First-principles data

compound, case, method, nuclear quadrupole coupling constant (NQCC) of gallium-69 [MHz], Voronoi atomic spin population ρ [electrons]
wurtzite GaN, "defect pair of fluorine in an interstitial position and fluorine in an interstitial position (F_i–F_i), charge -1, spin 1/2, about Cs symmetry, nucleus: Ga with 4 N at 1.96 to 1.97 Å, 2.46 Å from the atom with the most spin", r2SCAN on HSE06 geometries, 5.60, 0.001